First-principles data

r²SCAN gives Mn substituting for Fe (site 2 of 5) in Fe7CoB4 (Amm2) (1 in 21) a DOS near E_F (about ±0.4 eV) of 0.494 states/eV per atom, a spin polarization around the Fermi energy of -45.00 %, a total spin moment per cell of 53.57 Bohr magnetons and a largest on-site spin moment of 2.675 Bohr magnetons.

r²SCAN gives P substituting for S (site 2 of 8) in TiMo2VS8 (P3m1) (1 in 24) a DOS near E_F (about ±0.4 eV) of 0.223 states/eV per atom, a spin polarization around the Fermi energy of 2.82 %, a total spin moment per cell of 3.783 Bohr magnetons and a largest on-site spin moment of 0.987 Bohr magnetons.

vdW-DF-cx gives a copper substitutional on tin in L12 Pt3Sn (12.5% Cu-doped) a DOS near E_F (about ±0.4 eV) of 0.518 states/eV per atom.

rVV10 gives a neutral Se vacancy (site 5 of 7) in SnPt3SSe7 (P3m1) (48-atom cell) a DOS near E_F (about ±0.4 eV) of 0.284 states/eV per atom.

optB88-vdW predicts that IrPtTe6 (R-3) has a DOS near E_F (about ±0.4 eV) of 0.416 states/eV per atom.

HSE06 predicts that a neutral vacant sulfur site (site 1 of 3) in Ba3Nb2S7 (I4/mmm) (24-atom host supercell) (remark: doubtful: the average over energy may be far from the value at the Fermi level itself, and can even change the other way) has a DOS near E_F (about ±0.4 eV) of 0.319 states/eV per atom.

HSE06 gives Nb3S4 (P6_3/m) a DOS near E_F (about ±0.4 eV) of 0.310 states/eV per atom.

LDA gives Mg15Si (P-6m2) a DOS near E_F (about ±0.4 eV) of 0.402 states/eV per atom.